DFT results

Pt6Ga8Ge (10-11) (R-3, rhombohedral), 11.8 Å film | BEEF-vdW | density of states N(E) averaged over approximately E_F ± 0.2 eV: 0.340 states/eV per atom
Ca3Pt6PdB2 (C2/m, monoclinic), point defect V_{B}^{0}, 36-atom cell | r²SCAN | density of states N(E) averaged over approximately E_F ± 0.4 eV: 0.338 states/eV per atom
gamma-Si3N4 (Fd-3m) | r²SCAN | electron effective mass: 0.38 m_0; vs experimental value: Si3N4 (amorphous): electron mass 0.5 m_e (film, approximate value)
Ti2Sn2SSe7 (Cm), sheet, 1 layer | LDA | calculated energy band gap: 0.00 eV
HgPbO3 (R-3, rhombohedral) | PBEsol | softest optical mode frequency at q = 0 (negative if unstable): 52.45 cm^-1
Cd5Hg3Se2Te6 (Pmm2), Br substituting for Te (site 2 of 4), 1 in 12 | PET-OMat-S (machine-learned potential) | ΔE_sub: -0.53 eV
CuAl2-type Ta2Ni, Ni-site vanadium, 1 in 8 | HSE06 | density of states N(E) averaged over approximately E_F ± 0.4 eV: 0.668 states/eV per atom
Zr2V3Ru (P6_3/mmc, hexagonal) | HSE06 | calculated energy band gap: 0.00 eV
Mg5Sc3 (Cmmm, orthorhombic), point defect V_{Sc}^{0} (8-fold site), 32-atom cell | r²SCAN | mean outward relaxation of the nearest neighbours around the defect: -0.215 Å | largest atomic shift in the host crystal: 0.279 Å
HfTaNb (11-20) (P3m1, trigonal), 7.0 Å film | PBEsol | density of states N(E) averaged over approximately E_F ± 0.2 eV: 1.434 states/eV per atom
orthorhombic BeSiN2 (Pna21), Na substituting for Si, 1 in 8 | HSE06 | ΔE_sub: 10.06 eV
Cu2CdGeTe4 (I-42m, tetragonal), point defect Mg_{Cu}, 1 in 8 | r²SCAN | calculated largest spacing between adjacent energy levels near the Fermi level: 0.521 eV | calculated gap between the highest occupied and lowest unoccupied levels: 0.000 eV
Ti4CN2 (P1) | r²SCAN+rVV10+SOC | density of states N(E) averaged over approximately E_F ± 0.4 eV: 0.352 states/eV per atom
RbNbOBr4 (C2), Ba substituting for Rb, 1 in 4 | r²SCAN+D3(BJ) | a-axis length: 13.21 Å | cell length b: 4.052 Å | unit-cell parameter c: 7.699 Å | mean dopant-site bond length (CN = 8): 3.340 Å | change in average atomic volume: -1.230 %
In3Se2S2 (C2/m), (010) surface, 9.6 Å film | PBEsol | density of states N(E) averaged over approximately E_F ± 0.2 eV: 0.160 states/eV per atom
NiO2 (nickel(IV) oxide) (R-3m, rhombohedral), free-standing 2D crystal, 2 layers | TASK | m_h* (harmonic average over directions): 3.492 m_0
Mg4SeTe3 (11-20) (R3m, rhombohedral), 6.7 Å film | PBEsol+D3(BJ) | calculated energy band gap: 2.49 eV
RbK3Na2As2 (P3m1), (11-20) surface, 10.6 Å film | HSE06 | calculated minimum direct band gap: 0.647 eV
Ta4NbW (110) (P4/mmm, tetragonal), 9.2 Å film | r²SCAN | average nearest-neighbor distance ⟨d_NN⟩: 2.725 Å | distance between the top and bottom atomic planes of the slab: 6.866 Å | shortest interatomic distance: 2.678 Å
TaMo2B2 (P4/mbm) | PBEsol | density of states N(E) averaged over approximately E_F ± 0.2 eV: 0.476 states/eV per atom
pyrochlore-type indium pyrosilicate | HSE06 | calculated largest spacing between adjacent energy levels near the Fermi level: 3.777 eV | calculated gap between the highest occupied and lowest unoccupied levels: 3.777 eV
Ti3Pt2NiGe3 (11-20) (P3m1, trigonal), 8.2 Å film | N12-SX | E_vac − E_CBM: 3.83 eV
SrPtZn (Pnma), Pd substituting for Pt, 1 in 8 | PBEsol | density of states N(E) averaged over approximately E_F ± 0.4 eV: 0.337 states/eV per atom
Ti3C2O (C2/m), (010) surface, 4.5 Å film | PBEsol | calculated energy band gap: 0.00 eV